{"formula": "KNaCu2Te2", "sg": "P-3m1", "case": "(11-20) surface, 6.6 Å film", "xc": "HISS", "calculated smallest direct gap [eV]": 2.797}
{"formula": "YNiGe2(100) slab", "sg": "Cmcm", "case": "4.0 Å film", "xc": "MACE-MPA-0 (machine-learned potential)", "surface energy [J/m2]": 1.1}
{"formula": "AuCr4GaS8", "sg": "F-43m", "xc": "DFT-PBEsol", "remark": "not the ground state; doubtful: the moment doesn't fit the electron count, so bands are partly filled on this k-mesh", "D(E) averaged from about 0.4 eV below to about 0.4 eV above EF [states/eV per atom]": 0.271, "spin polarisation of the electronic states near the Fermi level [%]": 74.30, "largest local magnetic moment (spin contribution) [μB]": 2.713}
{"formula": "CaS2O6", "sg": "R3", "case": "isolated sheet, 2 layers", "xc": "DFT (LDA)", "calculated band gap [eV]": 5.8}
{"formula": "LaP2", "sg": "Cc", "xc": "WC", "calculated max. energy gap near EF [eV]": 0.476, "calculated E_gap (HOMO-LUMO) [eV]": 0.476}
{"formula": "VMo3(010) slab", "sg": "Immm", "case": "10.9 Å film", "xc": "DFT (LDA)", "vacuum work function [eV]": 5.1}
{"formula": "Mg5Sc3", "sg": "Cmmm", "case": "neutral Sc vacancy (14-fold site), 32-atom cell", "xc": "DFT-r2SCAN", "mean outward NN displacement Δr around the defect [angstrom]": -0.045, "max. displacement of host atoms [angstrom]": 0.268}
{"formula": "AgGaBr2I2", "sg": "P1", "case": "neutral silver-on-iodine antisite (Ag_I) (site 2 of 2), 30-atom cell", "xc": "RS-DDH+SOC", "calculated max. energy gap near EF [eV]": 4.102, "calculated E_gap (HOMO-LUMO) [eV]": 4.102}
{"formula": "YbPdZn", "sg": "Pnma", "xc": "DFT-HSE06", "calculated band gap [eV]": 0.0}
{"formula": "BaAuIn2Ge", "sg": "I4mm", "case": "neutral gold-site vacancy (V_Au), 25-atom cell", "xc": "DFT-HSE06", "D(E) averaged from about 0.4 eV below to about 0.4 eV above EF [states/eV per atom]": 0.325}
{"formula": "Zr6Ti12O", "sg": "R-3m", "case": "neutral titanium-site vacancy (V_Ti) (13-fold site), 38-atom cell, from the pure elements", "xc": "PET-OMAD-S (machine-learned potential)", "ΔEf [eV]": 1.9}
{"formula": "zinc orthosilicate-V", "case": "selenium-for-oxygen substitution (Se_O) (site 1 of 4), 1 in 16", "xc": "DFT-HSE06", "ΔE_sub [eV]": 5.7}
{"formula": "Sb4S3Se3", "sg": "Pmc21", "case": "sheet, 2 layers", "xc": "rev-vdW-DF2", "remark": "doubtful", "CBM depth below vacuum [eV]": 4.6}
{"formula": "Cd2Zn2Se3Te(11-20) slab", "sg": "R3m", "case": "8.4 Å film", "xc": "HISS+SOC", "calculated band gap [eV]": 2.5}
{"formula": "MgCdZnSe3(11-20) slab", "sg": "P3m1", "case": "6.2 Å film", "xc": "DFT-HSE06", "avg. NN distance rNN [angstrom]": 2.486, "separation of the film's two opposite outermost atomic planes [angstrom]": 4.668, "minimum nearest-neighbour distance [angstrom]": 2.393}
{"formula": "BaCaGa2Si2", "sg": "P63/mmc", "case": "neutral Ca vacancy, 36-atom cell", "xc": "rev-vdW-DF2", "D(E) averaged from about 0.4 eV below to about 0.4 eV above EF [states/eV per atom]": 0.354}